bare Mo(110), Mo atom (bonded to 6 F) of intact adsorbed MoF6, coverage 0.89 per nm²; RPBE ΔSCF on r²SCAN+rVV10 geometries (remark: its lab check passed, but had no case like this; at best metastable, as a reacted form is lower; about the mean of a spin-split line; less sure for a transition metal in a compound); Mo 3d5/2 BE (vs. E_F, one-point calibration to experiment) 229.91 eV; ΔE_B(Mo 3d5/2) relative to the substrate line 2.01 eV
La-substituted wurtzite GaN (8.33% cation-site substitution), (0001) film, biaxial strain ε = -1%, one quasi-random cation arrangement in a Ga44La4N48 cell; r²SCAN+rVV10 (remark: not checked against measurements); piezoelectrically stiffened longitudinal sound velocity along the c axis 7.53 km/s
monoclinic HfO2 (#14), substitutional Ti on the Hf site paired with the H interstitial, most stable configuration of each charge state; DFT (r2SCAN) (remark: the pair may not be bound; the supercell may bias an open shell's anisotropy; not checked against measurements); lowest eigenvalue of the elastic dipole tensor in charge state -2, with the Fermi level at the VBM (positive for lattice expansion) -4.3 eV; intermediate principal component of the defect elastic dipole in charge state -2, Fermi energy at the valence-band maximum, positive for a defect that expands the host 1.1 eV; maximum eigenvalue of the elastic dipole tensor P_ij for q = -2 and E_F = E_VBM (positive = expansive) 10.3 eV
Nb (#229), Cu at a substitutional site; PBEsol on r²SCAN geometries (remark: not checked against measurements); solution energy of Cu relative to bulk Cu 0.39 eV
diamond cubic Si (Fd-3m), C on Si's site next to interstitial H, net spin 0 μB at charge +1 and 1 μB at charge 0; hybrid DFT (HSE06) (remark: such values missed their lab check); Franck–Condon relaxation energy in charge state +1 after a vertical transition from charge state 0 0.10 eV; Huang–Rhys factor S for relaxation in charge state +1 from the geometry of charge state 0 3.5; effective phonon energy ħΩ in charge state +1, along the +1/0 configuration coordinate 30 meV; Franck–Condon relaxation energy in charge state 0 after a vertical transition from charge state +1 0.08 eV; Huang–Rhys factor S for relaxation in charge state 0 from the geometry of charge state +1 3.0; effective phonon energy ħΩ in charge state 0, along the +1/0 configuration coordinate 27 meV
β-SiC, substitutional B on the C site, 3C polytype, charge 0, spin 1/2, about C1 symmetry, nucleus: C with 4 Si at 1.88 to 1.91 Å, 3.04 Å from the atom with the most spin; hybrid DFT (HSE06); isotropic ¹³C hyperfine coupling constant 11.4 MHz; ¹³C anisotropic hyperfine parameter b (A∥ = a + 2b) 5.89 MHz; spin-up minus spin-down electron count in the atom's Voronoi cell 0.054 electrons; PAW-sphere s spin population of the atom 0.003 electrons; p-orbital spin population in the atom's PAW sphere 0.032 electrons
reaction AlH3(PH3)(g) + e⁻ → AlH2(PH3)(g) + H⁻(g); B2GP-PLYP-D3(BJ)//ωB97X-D3(BJ) (remark: not checked against measurements); thermochemical threshold at 0 K 3.01 eV
pair of neutral B and Fe atoms in vacuum, lowest electronic state found, relative to the separated-atom limit; scalar-relativistic Hartree-Fock (remark: not checked against measurements); potential energy of interaction with the atoms 1.4 Å apart 3.544 eV; potential energy of interaction with the atoms 1.5 Å apart 2.251 eV
interstitial F in amorphous Ga2O3, at a site where it rests at charge -1 as a fluoride ion, with F bonded to Ga at 2.05 Å, Ga at 2.05 Å, Fermi level at the conduction band minimum, against ½F2; hybrid DFT (HSE06) (remark: a learned potential made the glass; not checked against measurements; one site in one model); energy of formation for charge state -1 -3.32 eV
Ni(PF3)2⁺ + PF3 + 2e⁻ channel in electron ionization of gas-phase Ni(PF3)3; B2GP-PLYP-D3(BJ)//ωB97X-D3(BJ) (remark: not checked against measurements; the double hybrid and the other functionals disagree); thermochemical threshold at 0 K 10.44 eV
clean Ta(110) surface, C atom (in C2H3O; bonded to O and C, and to 3 Ta of the surface) of reacted acetic acid (split into C2H3O (on Ta) and OH (on Ta)), surface coverage 0.81 nm⁻²; r²SCAN ΔSCF on r²SCAN+rVV10 geometries (remark: not checked against measurements; other products may be lower); C 1s core-level shift relative to C bonded to 2 O and one C in gas-phase AcOH after adding the work function of the adsorbate-free surface -5.74 eV; C 1s BE shift due to initial-state effects (reference: C attached to 2 O and one other C in an isolated AcOH molecule, after addition of the work function of the surface without adsorbate) -0.98 eV; screening contribution to the C 1s binding energy shift with respect to C bound to 2 O and C in gaseous AcOH (adsorbate-free surface work function added) -4.76 eV
Cl substituting for Si at the coincidence interface of C54 TiSi2(001) with Ti-terminated TiN(111), 1.38 nm² per solute atom, 7:19 coincidence of surface unit cells, 4.2° in-plane rotation, strain in TiN of -3.1% and -3.6%, a-axis shortest and c-axis longest; DFT-PBEsol (remark: the same calculation in r2SCAN missed its lab check; an idealized interface, with no sites tried inside the TiN; the host has moments that may be an artifact; the interface was relaxed in a higher electronic state; the fracture surfaces are metastable; the conductor would break within itself first); effect of solute on work of separation, per solute atom, Rice-Wang (positive = cohesion-enhancing, negative = embrittling), TiSi2-side fracture surface carrying the solute -0.72 eV
low-density a-InGaZnO4 (ρ = 5.24 g/cm³), Zn atom (bonded to 4 O; 3.63 Å from the defect) at an O vacancy (charge +2; the missing O was bonded to 2 Ga and 1 Zn; nearest metals Zn at 2.8 Å, Ga at 3.0 Å, Ga at 3.1 Å, Ga at 3.1 Å and Zn at 3.1 Å); DFT (r2SCAN) (remark: not checked against measurements; a learned potential made the glass; includes a lasting rearrangement of the glass; without the cell's charged background, about 0.2 eV higher per unit of positive charge; with the core hole its sign may differ); initial-state Zn 1s core-level binding energy shift relative to the Zn average in the defect-free film 0.37 eV; initial-state contribution to the Zn 1s binding energy shift, referenced to the same atom with no defect present 0.17 eV
amorphous SiO2 with 4.1 OH per nm², reaction OH* + BuPO3H2 → O2P(OH)Bu* + H2O (BuPO3H2 = butylphosphonic acid), 1.45 nm² cell; HSE06-D3(BJ)//r²SCAN+rVV10 (remark: not checked against measurements; one patch of a glass that a learned potential made; the slab has a lower form); ΔE_rxn (separated reactants → adsorbed products) -1.35 eV; ΔE_r for non-interacting reactants going to non-interacting products -0.97 eV; energy cost of desorbing the volatile by-product 0.38 eV
the reaction Rh(acac)(CO)2* → Rh(CH3C(O)CHC(CH2)O)(CO)2* + H* on Rh(111) precovered with 10.2 Si per nm², 1.57 nm² cell, acac: acetylacetonate; rev-vdW-DF2 (remark: this method missed its lab check on clean surfaces' barriers); forward barrier E_a,fwd, referenced to the adsorbed reactant 1.05 eV; E_TS relative to the gas-phase reactant -1.94 eV
gaseous GeCl2(NEtMe), name: dichloro(ethylmethylamido)germanium; ωB97M-V//ωB97X-D3(BJ) (remark: not checked against measurements; spin-contaminated); vertical ionization energy 8.20 eV